First-principles data

formula; space group; theory; result
Ba₄NiFe₃O₁₂; No. 166; r2SCAN+U; "per-atom electron population of the occupied Ba(5p) states 5.9; centroid of the occupied Ba 5p PDOS (E_F = 0) -11.01 eV; per-atom electron population of the occupied Ni(3d) states 8.0; centroid of the occupied Ni 3d PDOS (E_F = 0) -4.47 eV; per-atom electron population of the occupied Fe(3d) states 5.6; centroid of the occupied Fe 3d PDOS (E_F = 0) -6.22 eV"
MnIn₂GeO₆; No. 146; r2SCAN+U shifted to the HSE06 gap; "long-wavelength limit of the optical refractive index n_∞ 1.99; ε_inf 3.98; refractive index at 589 nm 2.05; zero-frequency electronic birefringence Δn(0) 0.047; Δn(589 nm) 0.058; energy at which direct absorption first reaches 1 per micrometre 3.23 eV"
CoIr2Zn; R3m; r2SCAN meta-GGA; "interband part of Im ε(ω) at a photon energy of 3 eV 14; interband part of Im ε(ω) at a photon energy of 5 eV 7.0"
ordered CaIn₂.₅Ga₀.₅; No. 139; r2SCAN meta-GGA; "shear modulus μ 26.5 GPa; E-modulus 65.8 GPa; Poisson's ratio 0.24; crystal density 6.06 g/cm3; inverse volume compressibility 42.9 GPa; elastic anisotropy index Aᵁ 0.05"
CsNpSeS; No. 164; r2SCAN+rVV10; "modulus of the Np atomic spin moment with SO coupling 3.55 μB; total spin mag. moment incl. SO coupling 3.87 μB per formula unit"
La₄PdSi₃; No. 25; r2SCAN meta-GGA; "μ_0M 0.005 T; spin polarization ratio at the Fermi level 33 %"
SrLaSn₆; No. 166; r2SCAN meta-GGA; "N_4d(E_F) of Sr in states/(eV·Sr atom) 0.29; N_5d(E_F) of La in states/(eV·La atom) 0.53; N_4f(E_F) of La in states/(eV·La atom) 0.20; N_5s(E_F) of Sn in states/(eV·Sn atom) 0.079; N_5p(E_F) of Sn in states/(eV·Sn atom) 0.42"
K₂RuCl₆; No. 12; r2SCAN+rVV10; m_e* 21.00 m₀
ordered Rb₀.₅Na₀.₅O₂; No. 2; r2SCAN meta-GGA; μ_0M 0.23 T
NiAuIn₄; No. 123; r2SCAN meta-GGA; "per-atom electron population of the occupied Ni(3d) states 8.9; centroid of the occupied Ni 3d PDOS (E_F = 0) -1.77 eV; per-atom electron population of the occupied Au(5d) states 9.5; centroid of the occupied Au 5d PDOS (E_F = 0) -5.36 eV; per-atom electron population of the occupied In(5s) states 1.1; centroid of the occupied In 5s PDOS (E_F = 0) -5.76 eV"
Sr₄GeP₄; No. 218; r2SCAN+rVV10 shifted to the HSE06 gap; "long-wavelength limit of the optical refractive index n_∞ 2.75; ε_inf 7.59; refractive index at 589 nm 3.33; energy at which direct absorption first reaches 1 per micrometre 1.98 eV; calculated optical absorption onset relative to E_g 0.23 eV; energy at which direct absorption first reaches 10 per micrometre 2.37 eV"
Ca2Pd4SnSi3; P-4m2; r2SCAN meta-GGA; "Ca-site V_zz 1.08 ×10²¹ V/m²; quadrupole asymmetry parameter for calcium 0.13; magnitude of e²qQ/h at the Ca site 1.06 MHz; highest Ca NQR frequency 0.227 MHz; Sn-site V_zz -16.5 ×10²¹ V/m²; quadrupole asymmetry parameter for tin 0.00"